[GGA-PBE] NiSi in Pmmn, +1.2% uniaxial strain along [010]: density of states within about 0.2 eV of the Fermi level = 0.285 states/eV per atom, mean Fermi velocity = 5.624 10⁵ m/s, energy relative to the unstrained cell = 0.356 meV/atom, uniaxial stress, positive in tension = 0.624 GPa
[RPBE] WVO4 in P2/m, #10: calculated band gap = 0.00 eV